the reaction CH2CHCH(CH2)O* → CH2CHCHCH2* + O* on Rh(100) was studied in harmonic transition-state theory on optB88-vdW//rev-vdW-DF2 (remark: the same calculation in rev-vdW-DF2 missed its lab check on barriers), where its log10 k_fwd (s⁻¹) at 200 °C equals 7.3, its log10 k_fwd (s⁻¹) at 300 °C equals 8.4, its log10 k_fwd (s⁻¹) at 400 °C equals 9.2 and its common logarithm of the rate constant of the back reaction in s⁻¹ per site, at 300 °C and unit coverages equals -0.2. Within harmonic transition-state theory on optB88-vdW//rev-vdW-DF2, the reaction Ir(acac)(CO)2* → Ir(CO)2* + acac* on Ir(211) precovered with 1.6 acac per nm² (1.82 nm² cell, acac: acetylacetonate) (remark: the same calculation in rev-vdW-DF2 missed its lab check on clean surfaces' barriers; the layer rearranges into a higher form than its reference, and a lower one may exist; the layer has a lower arrangement that the search missed; the barrier may be too high, as the path starts above the reactants' lowest state; the search may have missed a lower arrangement of the layer; may be too fast, as any rise to the separated fragments isn't counted) is found to have a log10 k_fwd (s⁻¹) at 200 °C of 8.0, a log10 k_fwd (s⁻¹) at 300 °C of 8.7 and a log10 k_fwd (s⁻¹) at 400 °C of 9.3. Within harmonic transition-state theory on optB88-vdW//rev-vdW-DF2, the reaction NH3* + I* → NH2* + HI* on Mo(111) (remark: the same calculation in rev-vdW-DF2 missed its lab check on barriers; the barrier may be too low, as DFT didn't follow the whole path; the saddle is mainly another motion than the bond's breaking) is found to have a log10 of the site-normalized forward rate constant in s⁻¹ at unit coverages, 200 °C of -9.5, a log10 of the site-normalized forward rate constant in s⁻¹ at unit coverages, 300 °C of -5.5, a log10 of the site-normalized forward rate constant in s⁻¹ at unit coverages, 400 °C of -2.7 and a common logarithm of the rate constant of the back reaction in s⁻¹ per site, at 300 °C and unit coverages of 9.3. Within harmonic transition-state theory on RPBE//rev-vdW-DF2, the reaction CH3CH2OH* → CH2CH2OH* + H* on Ru(0001) precovered with 2.9 tmm per nm² (1.02 nm² cell, tmm: trimethylenemethane) is found to have a log10 k_fwd (s⁻¹) at 200 °C of -17.9, a log10 k_fwd (s⁻¹) at 300 °C of -13.0, a log10 k_fwd (s⁻¹) at 400 °C of -9.5, a common logarithm of the rate constant of the back reaction in s⁻¹ per site, at 300 °C and unit coverages of 6.1 and a log10(sr) at 300 °C, with sr the reactive sticking coefficient without blocking by the layer of -29.6.